{"compound": "hexagonal lanthanum sesquioxide", "system": "F substituting for O next to Zr substituting for La, ground-state structure at each charge state q", "method": "HSE06 hybrid DFT", "remark": "the supercell may bias an open shell's anisotropy; a charge isn't stable at this strain; not checked against measurements", "change in formation energy at +2% biaxial strain in the (001) plane (charge +1, Fermi level at the valence band top) [meV]": 89}